{"compound": "Mg4In4Ga", "space_group": "Cm", "method": "MACE-MPA-0 (machine-learned potential)", "remark": "doubtful: the cell and its end members may not have kept one structure", "Mg8Ga–In8Ga mixing energy (I4/mmm endmembers as reference) [meV atom⁻¹]": -53.66}